First-principles data

formula, symmetry, case, method, remark, specific surface energy [J/m²]
Cd3Zn3S4Se2, C2, "(100) surface, 6.0-Å-thick slab", HSE06 hybrid DFT, -, 0.39
BaAgCuSb2, P4/nmm, "(100) surface, 7.1 Å film", TM, doubtful: it includes the strain energy of another functional's geometry, 0.78
Sr2Sb2Te, I4/mmm, "(101) surface, 16.6 Å film", r2SCAN meta-GGA, -, 0.37
RhCoPt2, R-3m, "(11-20) surface, 8.1-Å-thick slab", HSE06 hybrid DFT, doubtful: it includes the strain energy of another functional's geometry, 2.00
In5AsSb4, Cm, "(010) surface, 4.6 Å film", MACE-MPA-0+D3(BJ) (machine-learned potential), -, 0.51
BaSnNb2O8, C2/m, "(100) surface, 4.5 Å film", MACE-MPA-0 (machine-learned potential), -, 1.38
Sr5O4, I4/m, "(001) surface, 10.4 Å film", SevenNet-0 (machine-learned potential), -, 0.12
MoIr, P4/mmm, "(110) surface, 9.7-Å-thick slab", HSE06 hybrid DFT, doubtful: it includes the strain energy of another functional's geometry, 3.61
LaPbSbO6, P312, "(11-20) surface, 10.9 Å film", HISS, doubtful: it includes the strain energy of another functional's geometry, 1.23
MgCd2STe2, Cm, "(010) surface, 11.0-Å-thick slab", PET-MAD-S 1.6 (machine-learned potential), -, 0.34
SnGeSeTe, R3m, "(11-20) surface, 8.4 Å film", r2SCAN meta-GGA, -, 0.24
ordered Hf0.5Ti0.5N, R-3m, "(11-20) surface, 7.7-Å-thick slab", optB88-vdW, doubtful: it includes the strain energy of another functional's geometry, 3.09
BaI4, P-1, "(100) surface, 5.7 Å film", r2SCAN+D3(BJ)-ATM, doubtful: it includes the strain energy of another functional's geometry, 0.19
Ni6SnSe2, I4mm, "(100) surface, 3.6 Å film", HSE06 hybrid DFT, doubtful: it includes the strain energy of another functional's geometry, 1.21
K2HfH6, P-62m, "(10-10) surface, 5.4-Å-thick slab", HSE06 hybrid DFT, -, 0.42
Zr2IrZn, P21/m, "(001) surface, 12.2-Å-thick slab", PET-OMat-S (machine-learned potential), -, 1.79
MnIr3Al2, P-3m1, "(10-10) surface, 7.3-Å-thick slab", optB88-vdW, doubtful: it includes the strain energy of another functional's geometry, 2.64
CaRhSi, P4/nmm, "(100) surface, 4.1-Å-thick slab", r2SCAN meta-GGA, -, 1.25
BaY3Ru, Pmma, "(001) surface, 13.3-Å-thick slab", HSE06 hybrid DFT, doubtful: it includes the strain energy of another functional's geometry, 0.55
Hf4SiP, P4/mcc, "(101) surface, 4.0-Å-thick slab", r2SCAN+SOC, doubtful: it includes the strain energy of another functional's geometry, 2.13
La2RhAl4Ge2, I4/mmm, "(100) surface, 4.3 Å film", DFT (PBEsol), -, 1.35
Pt3Cu4, C2/m, "(100) surface, 5.2-Å-thick slab", HSE06 hybrid DFT, doubtful: it includes the strain energy of another functional's geometry, 1.59
ScHfN, P3m1, "(11-20) surface, 6.4-Å-thick slab", rMS-RPBEl, doubtful: it includes the strain energy of another functional's geometry, 1.81
RuCo2Ni, R3m, "(11-20) surface, 3.8-Å-thick slab", DFT (PBEsol), -, 2.85